First-principles data

According to DFT (r2SCAN), Mo2IrB2 (Pnnm) has a bulk modulus B of 326 GPa.
According to hybrid DFT (HSE06), AgGaOS (P2_1/c, no. 14) has a computed energy band gap of 1.92 eV.
At the DFT (r2SCAN) level, Rh5CuAl4 (P4/mmm, no. 123) shows an absorptive part of the interband relative permittivity at 0.5 eV of 34, an absorptive part of the interband relative permittivity at 0.75 eV of 29, an absorptive part of the interband relative permittivity at 1 eV of 27, an absorptive part of the interband relative permittivity at 1.25 eV of 31, an absorptive part of the interband relative permittivity at 1.5 eV of 25 and an absorptive part of the interband relative permittivity at 2 eV of 17.
At the r2SCAN+U level, Sr2YNi2AlO7 (Ima2, no. 46) shows an E_f of -2.72 eV/atom.
According to DFT (r2SCAN), Sc2Zn3Al3 (Amm2, no. 38) has a hyperbolic window width of 0.00 eV and a mean imaginary part of the interband dielectric function from 800 to 2500 nm of 40.
At the DFT (r2SCAN) level, ordered Ta1.5Nb1.5B2 (Amm2, no. 38) shows a resistivity × MFP, worst axis of 18.0 ×10⁻¹⁶ Ω m².
At the DFT (r2SCAN) level, Sr2IrAu3Sn4 (P-4m2) shows an absorptive part of the interband relative permittivity at 3 eV of 10 and an absorptive part of the interband relative permittivity at 5 eV of 6.4.
According to DFT (r2SCAN), K2SnP2O7 (P2_1/c, no. 14) has a 3p orbital population per P atom (occupied states) of 1.1, a barycentre of the filled part of the P 3p band referenced to the valence band edge Ev of -5.58 eV, a 2p orbital population per O atom (occupied states) of 5.0 and a barycentre of the filled part of the O 2p band referenced to the valence band edge Ev of -3.25 eV.